Simulation summary

Q: What does PET-OMAD-S (machine-learned potential) give for YGa$_{2}$ (space group P6/mmm, No. 191) (under biaxial strain of +2.4% in the (0001) plane) (remark: without LO-TO splitting)?
A: The ω$_{max}$(Γ) is 249 1/cm.